Computed values

C2Si5 (R3m) was studied in r2SCAN+rVV10, where its density of states within about 0.4 eV of the Fermi level equals 0.216 states/eV per atom.
TaMo₃S₆Se₂ (Pm, No. 6) was studied in optB88-vdW (remark: doubtful), where its density of states within about 0.4 eV of the Fermi level equals 0.251 states/eV per atom.
InB2P3 (Cmcm) was studied in GGA-PBEsol, where its density of states within about 0.4 eV of the Fermi level equals 0.255 states/eV per atom.
HfZrNb₂O₈ (Pmm2, No. 25) ((001) biaxial strain, ε = -0.5%) was studied in GGA-PBEsol (remark: doubtful: the average over energy may be far from the value at the Fermi level itself, and can even change the other way), where its density of states within about 0.4 eV of the Fermi level equals 0.477 states/eV per atom.
thiospinel CuTi2S4 (Fd-3m) (+2% biaxial strain in the (001) plane) was studied in r2SCAN+rVV10 (remark: doubtful), where its density of states within about 0.4 eV of the Fermi level equals 0.466 states/eV per atom.
Within r²SCAN, TiCrAlC (P63mc) is found to have a density of states within about 0.4 eV of the Fermi level of 0.525 states/eV per atom.
CoPtSi₂ (Pm, No. 6) was studied in DFT-LDA, where its density of states within about 0.4 eV of the Fermi level equals 0.261 states/eV per atom.
Within DFT-LDA, Pb₅HgSe₅Te (P3m1, No. 156) is found to have a density of states within about 0.4 eV of the Fermi level of 0.086 states/eV per atom.
Within GGA-PBE, WSe₃ (P6/mmm, No. 191) is found to have a density of states within about 0.4 eV of the Fermi level of 0.718 states/eV per atom.
AgCu₄As₃S₄ (Pm, No. 6) (P = 4 GPa) was studied in PBE+D3(BJ), where its density of states within about 0.4 eV of the Fermi level equals 0.280 states/eV per atom.
HfTi₅C₃N₃ (Cm, No. 8) ((100) biaxial strain, ε = +1.2%) was studied in vdW-DF-cx, where its density of states within about 0.4 eV of the Fermi level equals 0.313 states/eV per atom.
1T-FeCl₂ (P-3m1, No. 164) was studied in r2SCAN+rVV10, where its density of states within about 0.4 eV of the Fermi level equals 0.674 states/eV per atom and its largest spin moment on one atom equals 3.607 μB. As measured, FeCl2 (R-3m) has an ordered moment of 4.2 μB (for Fe, 4.2 K).